Calculated properties

Crystal & Space group & System & Theory & Remark & Isotropic ¹⁷⁷Hf hyperfine coupling a [MHz] & Axial ¹⁷⁷Hf hyperfine coupling b (A∥ = a + 2b) [MHz] \\
\hline
monoclinic HfO2 & P21/c & Ti on Hf's site next to interstitial N, charge +2, spin 1/2, about C1 symmetry, nucleus: Hf with 7 O at 2.03 to 2.29 Å and 1 N at 2.93 Å, 2.93 Å from the atom with the most spin & PBEsol on HSE06 geometries & the isotropic part lacks core polarization & 25.1 & 1.79 \\